DFT results

- wurtzite AlN (P63mc), Zn on Al's site next to interstitial H, net spin 1 μB at charge +1 and 0 μB at charge 0: DD-r2SCAN (remark: such values missed their lab check) emission width at 0 K (electron capture at charge +1) 0.53 eV